Simulation summary

ditungsten nitride (W2N) in R-3m, rhombohedral was studied in DFT (PBE), where its D(E) averaged from about 0.2 eV below to about 0.2 eV above E_F equals 0.570 states/eV per atom and its ⟨v_F⟩ equals 3.893 10⁵ m/s.
A sheet of LiAlCl4 was studied in DFT (PBE), where its electron affinity equals 3.0 eV.
Within DFT (r2SCAN), HgCdSeTe in P3m1 (remark: without LO-TO splitting) is found to have a highest-frequency Γ mode without LO–TO splitting of 159 cm^-1.
NaLiIn2Te2 in P-3m1 (on the lattice of NaLiAu2Te2) was studied in DFT (LDA), where its D(E) averaged from about 0.2 eV below to about 0.2 eV above E_F equals 0.314 states/eV per atom.
ilmenite-type cadmium metastannate (+1% equibiaxial strain in (10-10)) was studied in MACE-MPA-0+D3(BJ) (machine-learned potential), where its atomic volume equals 13 Å³ per atom.
BeGeCTe in I2_12_12_1, orthorhombic (ε_[100] = -0.8%, uniaxial) was studied in PET-OMAD-S (machine-learned potential), where its atomic volume equals 17 Å³ per atom.
Within rev-vdW-DF2, HgPNI2 in Amm2, orthorhombic is found to have a calculated E_gap of 1.0 eV.
PbSrCuO3 in Imm2 was studied in DFT (LDA), where its atomic volume equals 14 Å³ per atom.
Within DFT (PBE), zinc-blende cadmium(II) sulfide in F-43m, cubic (ε_[111] = +1%, uniaxial) is found to have a unit cell dimension a of 5.924 angstrom, a D_calc of 4.616 g/cc, a mean nearest-neighbor separation of 2.564 angstrom, a d_min(S–first shell) of 2.564 angstrom, a distance from S to its farthest first-shell neighbor of 2.569 angstrom and a strain averaged over the two transverse directions of -0.290 %. As measured, unstrained CdS (cubic, F-43m) has a = 5.82 Å (X-ray diffraction) and a density of 4.82 g/cm³.
intermetallic Ti2Ru4IrAl3 in P4mm, tetragonal (-2.4% equibiaxial strain in (001)) was studied in DFT (PBEsol), where its calculated E_gap equals 0.0 eV.
YScAlN3 (yttrium scandium aluminum nitride) in Amm2, orthorhombic was studied in mBJ (remark: doubtful), where its reciprocal of the direction-averaged inverse hole effective mass equals 0.521 m_0.
Within DFT (r2SCAN), HfW2MoN4 (hafnium tungsten molybdenum nitride) in P-3m1, trigonal (-1.2% equibiaxial strain in (11-20)) is found to have an out-of-plane strain normal to (11-20) of 0.943 %.
La4AgMnO8 (lanthanum silver manganese oxide) in Cmmm, orthorhombic was studied in PBE+U, where its unit cell dimension a equals 5.707 angstrom, its lattice constant b equals 12.76 angstrom and its lattice constant c equals 5.795 angstrom.
Within PET-MAD-S 1.6 (machine-learned potential), AlIn3NSb3 in R3m (+1.2% biaxial strain in the (0001) plane) is found to have an atomic volume of 28 Å³ per atom.
Within HSE06@PBE, a sheet of MoWTe4 (+0.75% biaxial strain in its plane) is found to have an ionisation energy of 4.9 eV.
Within DFT (LDA), Sn5Cu3O8 (tin copper oxide) in P4mm, tetragonal (remark: doubtful: it includes the strain energy of another functional's geometry) is found to have a ΔE_f of -1.2 eV atom⁻¹.